Simulation summary

Within PBE+D3(BJ), MoSSe (space group P6$_{3}$mc, no. 186) (uniaxial [1-100] strain of +1.6%, laterally clamped) is found to have a minimum optical phonon frequency ω$_{min}$ at the Γ point (imaginary modes negative) of 31.37 1/cm.

Within PET-MAD-S 1.6 (machine-learned potential), In$_{2}$O (space group Pn-3m, no. 224) is found to have a minimum optical phonon frequency ω$_{min}$ at the Γ point (imaginary modes negative) of -81.17 1/cm.

Within r²SCAN, Rh2O3(II)-type In$_{2}$O$_{3}$ is found to have a minimum optical phonon frequency ω$_{min}$ at the Γ point (imaginary modes negative) of 95.95 1/cm, a ⟨ε$_{∞}$⟩ of 4.679 and a static refractive index n(0) averaged over directions of 2.163. In the lab, In2O3 (Ia-3) shows an electronic permittivity of 4.08 (single crystal) and a refractive index of 2.043 (single crystal, at 800 nm).

Within SevenNet-0 (machine-learned potential), Mg$_{2}$Cd$_{2}$Se$_{3}$Te (space group P3m1, no. 156) is found to have a minimum optical phonon frequency ω$_{min}$ at the Γ point (imaginary modes negative) of 29.57 1/cm.

Within PET-MAD-S 1.6 (machine-learned potential), LiMgF$_{3}$ (space group Cmcm, no. 63) is found to have a minimum optical phonon frequency ω$_{min}$ at the Γ point (imaginary modes negative) of -124.4 1/cm.

InAlPSb (space group R3m) (+1% biaxial strain in the (0001) plane) was studied in GGA-PBEsol, where its minimum optical phonon frequency ω$_{min}$ at the Γ point (imaginary modes negative) equals 49.12 1/cm.

Within MACE-MPA-0 (machine-learned potential), Pb4MoWCr2O12 (space group I4/mmm) (remark: not the ground state) is found to have a minimum optical phonon frequency ω$_{min}$ at the Γ point (imaginary modes negative) of -129.7 1/cm.

K$_{2}$MoO$_{4}$ (space group Fd-3m, no. 227) was studied in GGA-PBEsol, where its minimum optical phonon frequency ω$_{min}$ at the Γ point (imaginary modes negative) equals 60.47 1/cm, its ⟨ε$_{∞}$⟩ equals 2.840, its static refractive index n(0) averaged over directions equals 1.685 and its signed birefringence (n$_{ε}$ − n$_{ω}$) equals 0.000.